Simulation summary

With WC, we obtain for the Pd-Cu-Ag-Sn compound Pd₂CuAgSn₈ [I4/mmm] a density of states within about 0.4 eV of the Fermi level of 0.430 states/eV per atom.
With PET-OMat-S (machine-learned potential), we obtain for the Sr-Ir-Cu compound Sr₂Ir₃Cu [R3̄m] a lowest optical phonon at the zone centre (negative if imaginary) of 36.15 cm⁻¹.